crystal & case & functional & remark & initial mean ICOHP of intact Mo–Mo backbonds, surface Mo later bonded to 1 added S [eV] & avg. ICOHP (Mo–Mo back bonds, intact), after modification, surface Mo bound to 1 added S [eV] \\
\hline
initially bare Mo(211), after adsorbing 4.1 S per nm² & 0.97 nm² cell & r2SCAN+rVV10 & from a provisional projection; r2SCAN+rVV10's magnetism here may be an artefact & -2.13 & -2.02 \\